Calculated properties

compound	space group	case	theory	remark	result
β-Si3N4(0001) with 6.0 F and 6.0 NH per nm²	-	ligand transfer F* + AlCl(CH3)2 → Cl* + AlF(CH3)2, which hands Cl to a top Si atom (originally bonded to 3 N and 1 F), 1.50 nm² cell	HSE06-D3(BJ)//r2SCAN+rVV10	r2SCAN+rVV10 missed its lab check on barriers; a higher saddle may lie on the way	activation barrier (from the adsorbed state) 1.59 eV; transition-state energy (relative to the separated reactants) 0.62 eV; overall barrier (largest rise from any state to a later one, desorption included) 1.59 eV
In dangling bond (backed by two P and one O) with added OH near the interface of HfO2 on In-terminated InP(001)	-	within InP at 1.0 Å from interface 2, formed by HfO2 and the lower InP(001) surface ending in a cation plane	HSE06	one site in one model; the passivant also bonds to other atoms; its depth differs with its charge	net spin moment (charge state 0) 0.00 μB
F on N's site with added H near the interface of Al2O3 on GaN(0001)	-	6.2 Å deep in GaN, interface 1, Ga-face (0001) GaN/Al2O3	r2SCAN	one site in one model; one charge is only metastable; its depth differs with its charge; the same calculation in HSE06 missed its lab check	transition level above valence band of GaN (+2/+1) -0.46 eV
wurtzite GaN	P63mc	interstitial W, charge +1, spin 1/2, about Cs symmetry, nucleus: Ga with 2 N at 1.87 to 1.89 Å and 1 W at 2.34 Å, 2.34 Å from the atom with the most spin, mean of 2 alike	r2SCAN on HSE06 geometries	the isotropic part lacks core polarization; in a test radical the isotropic part was over 25% off the all-electron value	isotropic ⁶⁹Ga hyperfine coupling a 160 MHz; axial ⁶⁹Ga hyperfine coupling b (A∥ = a + 2b) 17.2 MHz
amorphous In2O3 (a-In2O3)	-	O atom (bonded to 4 In at 2.06 to 2.44 Å), quenched sample no. 6, free of defects	r2SCAN	such values missed their lab check; a learned potential made the glass	quadrupole coupling C_Q of ¹⁷O -2.35 MHz; field-gradient asymmetry η 0.85
amorphous GaZnO_x (Ga/Zn = 5/1)	-	O atom (bonded to 2 Ga and 1 Zn; 2.42 Å from the defect) (the higher in shift of 2 such) at interstitial H (charge -1; as a hydroxyl; nearest metals Ga at 2.5 Å, Zn at 2.6 Å, Ga at 2.7 Å, Zn at 2.8 Å and Ga at 3.0 Å)	r2SCAN	not checked against measurements; a learned potential made the glass; metals trap two of the electrons; without the cell's charged background, about 0.2 eV higher per unit of positive charge; with the core hole its sign may differ	initial-state O 1s binding-energy shift (relative to its element's mean in the defect-free film) -0.21 eV; initial-state O 1s binding-energy shift (relative to the same atom without the defect) -0.25 eV
a single Sn adatom on Mo(100)	-	-	PBEsol	the same calculation in r2SCAN+rVV10 missed its lab check on metal adatoms	adsorption energy from the free atom (negative if bound) -5.529 eV
V_O near the HfO2/GaAs(001) interface (Ga-terminated GaAs)	-	4.4 Å into the amorphous HfO2 from interface 2, the lower cation-terminated (001) face of GaAs against HfO2, at a site bonded to 3 Hf	TASK	one site in one model; shallow levels aren't counted; a lower structure may be missing	stable charge with the Fermi level at the VBM of GaAs 2 e; stable charge with the Fermi level at the CBM of GaAs 1 e
Al7ScN8	Cm	vanadium at the Al position, ordered compound, not a random alloy, Wyckoff site 2a, 4 × N at d_avg = 1.91 Å	DD-RSH-CAM	this method missed its lab check	highest stable charge 2 e
α-cristobalite SiO2(101) with a single-silanol density of 4.9 nm⁻²	-	band of the O-H stretch of hydrogen-bonded OH bonded to Si (the higher in wavenumber of 2 such; one mode per cell) at the reacting site after the step O-Hf(C5H5)(NMe2)2* → O-HfH(C5H5)(NMe2)* + MeN=CH2 (earlier: HfCp(NMe2)3 binds at O-H and loses NMe2 as HNMe2), 1.6 nm² surface cell	PBEsol	not checked against measurements; the product may have lower forms	infrared intensity (per cell, field normal to the surface) 330 km/mol
nitrided SiO2 on the polar faces of 4H-SiC	-	Si atom (bonded to 2 O at 1.65 to 1.66 Å, 1 C at 2.07 Å and 1 Si at 2.46 Å; 1.4 Å from the defect's centre; 1.5 Å into the amorphous SiO2 from the interface at the C face (000-1) of 4H-SiC) at an O vacancy (charge 0; 2.3 Å into the amorphous SiO2 from the interface at the C face (000-1) of 4H-SiC) in a stack	r2SCAN ΔSCF on HSE06 geometries	atoms' shifts narrowly missed their lab check; one small model of the interface; the frozen core made Si's shifts 12% too large in test molecules; includes this model's interface dipole	core-level Si 2p binding-energy shift (relative to the mean line inside the 4H-SiC without the defect) 1.72 eV
Al	Fm-3m	gallium atoms randomly occupying aluminum lattice sites, defect-to-lattice-site ratio 5.8:100, frozen ions, orientationally averaged	r2SCAN + Kubo-Greenwood on PBEsol geometries	-	residual resistivity 1.3 μΩ cm; residual resistivity per defect concentration 0.23 μΩ cm per % of sites